| compound | case | theory | remark | result |
|---|---|---|---|---|
| amorphous WO3 with 4.1 OH/nm² (model of the native oxide on W) | reaction HfCp2Cl2 → Hf(C5H5)2Cl* + Cl* (HfCp2Cl2 = dichlorobis(cyclopentadienyl)hafnium), 10 Pa gas pressure, 1.46 nm² cell | transition-state theory on r2SCAN+rVV10 | this method missed its lab check on sticking probabilities; a lower path may exist; one patch of a glass that a learned potential made; the product can fall back, so it assumes a further step that takes 1 s; with estimated vibrations | log10 of the net rate per site in s⁻¹, ignoring competing reactions (150 °C) -3.4; log10 of the net rate per site in s⁻¹, ignoring competing reactions (250 °C) -5.7; log10 of the net rate per site in s⁻¹, ignoring competing reactions (350 °C) -7.2; log10 of the net rate per site in s⁻¹, ignoring competing reactions (450 °C) -8.4 |
| a-SiO2 slab with 4.1 surface OH per nm² | reaction O-H* + Hf(NMe2)4 → O-Hf(NMe2)3* + HNMe2 (Hf(NMe2)4 = tetrakis(dimethylamido)hafnium) at a full inhibitor layer of butylphosphonic acid (bound by BuPO3H2 + OH* → PC4H10O3* + H2O; 3.4 per nm²), 10 Pa gas pressure, 1.45 nm² cell | transition-state theory on HSE06-D3(BJ)//r2SCAN+rVV10 | not checked against measurements; from a constrained structure, not a true saddle; one patch of a glass that a learned potential made; the final products' energy is unknown; the slab has a lower form; with estimated vibrations | log10 of the net rate per site in s⁻¹, ignoring competing reactions (150 °C) -56.5; log10 of the net rate per site in s⁻¹, ignoring competing reactions (250 °C) -46.8; log10 of the net rate per site in s⁻¹, ignoring competing reactions (350 °C) -40.1 |
| amorphous HfO2 with 6.7 OH per nm² | reaction Hf(NEtMe)4 → HfC12H32N4(H)* (in which the surface's O-H bond parts, with what it took from the surface in brackets; Hf(NEtMe)4 = tetrakis(ethylmethylamido)hafnium) at a full inhibitor layer of butanethiol (bound by BuSH + OH* → C4H9S* + H2O; 3.3 per nm²), less one molecule per cell,, 1.19 nm² cell, gas at 10 Pa | transition-state theory on optB88-vdW//r2SCAN+rVV10 | not checked against measurements; from a constrained structure, not a true saddle; one patch of a glass that a learned potential made; the product can fall back, so it assumes a further step that takes 1 s; with estimated vibrations | log10 of the net rate per site in s⁻¹, ignoring competing reactions (150 °C) 2.7; log10 of the net rate per site in s⁻¹, ignoring competing reactions (250 °C) -1.4; log10 of the net rate per site in s⁻¹, ignoring competing reactions (350 °C) -4.4 |
| bare TiN(100) | reaction EtSH → SH* + C2H5* (EtSH = ethanethiol), 1.16 nm² cell, gas at 10 Pa | transition-state theory on r2SCAN+rVV10 | this method missed its lab check on sticking probabilities; a lower path may exist; the product can fall back, so it assumes a further step that takes 1 s; with estimated vibrations | log10 of the net rate per site in s⁻¹, ignoring competing reactions (150 °C) -0.2; log10 of the net rate per site in s⁻¹, ignoring competing reactions (250 °C) -0.1; log10 of the net rate per site in s⁻¹, ignoring competing reactions (350 °C) -0.9; log10 of the net rate per site in s⁻¹, ignoring competing reactions (450 °C) -2.5 |
| clean W(110) surface | reaction Hf(NMe2)4 → C8H23HfN4* + H* (by C-H scission; Hf(NMe2)4 = tetrakis(dimethylamido)hafnium) at a full inhibitor layer of thiophene (bound by thiophene → C4H4S*; 2.7 per nm²), 10 Pa gas pressure, 1.48 nm² cell | transition-state theory on r2SCAN+rVV10 | not checked against measurements; assumes that the H is carried off; with estimated vibrations | log10 of the net rate per site in s⁻¹, ignoring competing reactions (150 °C) -5.7; log10 of the net rate per site in s⁻¹, ignoring competing reactions (250 °C) -5.9; log10 of the net rate per site in s⁻¹, ignoring competing reactions (350 °C) -6.0 |
| hydroxylated m-ZrO2(-111) surface (4.5 bridging OH/nm²) | reaction O-H* + MoO2Cl2 → O-MoO2Cl* + HCl at a full inhibitor layer of ethanol (bound by EtOH + OH* → C2H5O* + H2O; 4.5 per nm²), less one molecule per cell,, 10 Pa gas pressure, 1.33 nm² cell | transition-state theory on ωB97M-V//r2SCAN+rVV10 | not checked against measurements; a higher saddle may lie on the way; an unconfirmed saddle; the separated products may be too high; with estimated vibrations | log10 of the net rate per site in s⁻¹, ignoring competing reactions (250 °C) 4.2; log10 of the net rate per site in s⁻¹, ignoring competing reactions (400 °C) 4.2; log10 of the net rate per site in s⁻¹, ignoring competing reactions (550 °C) 4.1 |
| amorphous Al2O3 with 7.2 OH per nm² | reaction O-H* + MoO2Cl2 → O-MoO2Cl* + HCl at a full inhibitor layer of dichlorodimethylsilane (bound by SiMe2Cl2 + H* → SiC2H6Cl* + HCl; 3.6 per nm²), less one molecule per cell,, 1.11 nm² cell, gas at 10 Pa | transition-state theory on ωB97M-V//r2SCAN+rVV10 | not checked against measurements; one patch of a glass that a learned potential made; the slab has a lower form; with estimated vibrations | log10 of the net rate per site in s⁻¹, ignoring competing reactions (250 °C) -7.6; log10 of the net rate per site in s⁻¹, ignoring competing reactions (400 °C) -6.2; log10 of the net rate per site in s⁻¹, ignoring competing reactions (550 °C) -5.2 |
| a-TiO2 slab with 4.1 surface OH per nm² | reaction Ru(tmm)(CO)3 → Ru(tmm)(CO)2* + CO (Ru(tmm)(CO)3 = tricarbonyl(trimethylenemethane)ruthenium) at a full inhibitor layer of acetic acid (bound by AcOH + OH* → C2H3O2* + H2O; 4.1 per nm²), less one molecule per cell,, 10 Pa gas pressure, 1.46 nm² cell | transition-state theory on HSE06-D3(BJ)//r2SCAN+rVV10 | not checked against measurements; from a constrained structure, not a true saddle; one patch of a glass that a learned potential made; with estimated vibrations | log10 of the net rate per site in s⁻¹, ignoring competing reactions (150 °C) -12.3; log10 of the net rate per site in s⁻¹, ignoring competing reactions (250 °C) -10.1; log10 of the net rate per site in s⁻¹, ignoring competing reactions (350 °C) -8.6 |
| amorphous Si3N4 with 4.3 NH2 and 4.3 NH per nm² | reaction Mo(CO)6 → MoC6O6(NH2)* (in which the surface's Si-N bond parts, with what it took from the surface in brackets) at a full inhibitor layer of methanesulfonic acid (bound by MeSO3H + NH2* → CH3SO3* + NH3; 3.4 per nm²), less one molecule per cell,, 1.16 nm² cell, gas at 10 Pa | transition-state theory on HSE06-D3(BJ)//r2SCAN+rVV10 | not checked against measurements; its edge-sharing tetrahedra may be unusually reactive; one patch of a glass that a learned potential made; the product can fall back, so it assumes a further step that takes 1 s; the slab has a lower form; with estimated vibrations | log10 of the net rate per site in s⁻¹, ignoring competing reactions (150 °C) -16.5; log10 of the net rate per site in s⁻¹, ignoring competing reactions (250 °C) -15.1; log10 of the net rate per site in s⁻¹, ignoring competing reactions (350 °C) -14.8 |
| Ru(0001) with a (2×2) overlayer of 0.25 ML O in hcp hollow sites | reaction aniline → C6H6N* + H* (by C-H scission, on the surface's metal atoms), 10 Pa gas pressure, 1.01 nm² cell | transition-state theory on rev-vdW-DF2//r2SCAN+rVV10 | this method missed its lab check on sticking probabilities; assumes that the H is carried off | log10 of the net rate per site in s⁻¹, ignoring competing reactions (150 °C) 1.6; log10 of the net rate per site in s⁻¹, ignoring competing reactions (250 °C) 3.4; log10 of the net rate per site in s⁻¹, ignoring competing reactions (350 °C) 3.1; log10 of the net rate per site in s⁻¹, ignoring competing reactions (450 °C) 2.6 |
| bare Mo(110) | reaction MoO2Cl2 → MoO2Cl* + Cl* at a full inhibitor layer of methanesulfonic acid (bound by MeSO3H → CH3SO3* + ½ H2; 5.9 per nm²), 1.54 nm² cell, gas at 10 Pa | transition-state theory on optB88-vdW//r2SCAN+rVV10 | not checked against measurements; from a constrained structure, not a true saddle; includes a rearrangement of the surface; the inhibitors move aside, over an unknown barrier; the product can fall back, so it assumes a further step that takes 1 s; the top may be a constrained point on the way into the layer; with estimated vibrations | log10 of the net rate per site in s⁻¹, ignoring competing reactions (250 °C) -16.1; log10 of the net rate per site in s⁻¹, ignoring competing reactions (400 °C) -15.7; log10 of the net rate per site in s⁻¹, ignoring competing reactions (550 °C) -15.4 |
| clean Cu(111) surface | reaction [C2HN3]H* + RuO4 → [C2HN3]ORuO2(OH)* at a full inhibitor layer of 1,2,4-triazole (bound by triazole → C2H2N3* + ½ H2; 5.4 per nm²), 10 Pa gas pressure, 1.48 nm² cell | transition-state theory on optB88-vdW//r2SCAN+rVV10 | not checked against measurements; from a constrained structure, not a true saddle; with estimated vibrations | log10 of the net rate per site in s⁻¹, ignoring competing reactions (150 °C) -9.6; log10 of the net rate per site in s⁻¹, ignoring competing reactions (250 °C) -7.6; log10 of the net rate per site in s⁻¹, ignoring competing reactions (350 °C) -6.2 |
| a-Ta2O5 slab with 4.7 surface OH per nm² | reaction O-H* + MoO2Cl2 → O-MoO2Cl* + HCl at a full inhibitor layer of (dimethylamino)trimethylsilane (bound by SiMe3(NMe2) + H* → SiC3H9* + C2H7N; 3.9 per nm²), 10 Pa gas pressure, 1.27 nm² cell | transition-state theory on ωB97M-V//r2SCAN+rVV10 | not checked against measurements; from a constrained structure, not a true saddle; one patch of a glass that a learned potential made; the constraint may raise the top; the slab has a lower form; the true top may be higher; with estimated vibrations | log10 of the net rate per site in s⁻¹, ignoring competing reactions (250 °C) -20.4; log10 of the net rate per site in s⁻¹, ignoring competing reactions (400 °C) -16.2; log10 of the net rate per site in s⁻¹, ignoring competing reactions (550 °C) -13.6 |